Simulation summary

rhombohedral CdAlAsSe in R3m | TASK | calculated energy band gap: 2.6 eV
monoclinic Ni12Pd12Si24C in Pm, no spin | r2SCAN | cell volume per atom: 13 Å3/atom
orthorhombic Ba3Fe2TiO8 in Ama2 | r²SCAN+U | bulk elastic modulus: 109 GPa
tetragonal BaAgIn2Sn in I4mm, (101)-oriented surface | r2SCAN | E_surf: 0.7 J m⁻²
tetragonal Sr2CoSi2O7 in P-42_1m | r²SCAN+U | modulus of elasticity in shear: 43 GPa | tensile modulus: 112 GPa
Mg3Ta2O8 in C2/c, (010) surface | r2SCAN | E_surf: 0.8 J m⁻²
ilmenite NaBiO3 | r2SCAN | theoretical density: 6.49 g cm⁻³ | energy relative to competing phases: -20 meV/atom | atomisation energy per atom: 3.65 eV/atom; vs experiment: density = 6.5 g/cm³ (given as relative density)
Hf2SnC MAX phase | r2SCAN | cell volume per atom: 17 Å3/atom